DFT results

1. oxygen vacancy with an added hydrogen atom near the interface of monoclinic HfO2(001) deposited on amorphous SiO2, 0.5 Å into the monoclinic HfO2 from interface 2: TASK (remark: one site in one model; a metastable level in HSE06; the passivant doesn't stay bonded at the defect; includes a wider rearrangement of the stack; its depth differs with its charge; the same calculation in HSE06 missed its lab check) CTL (+3/+2) relative to the m-HfO2 VBM 2.52 eV, CTL (+2/+1) relative to the m-HfO2 VBM 1.69 eV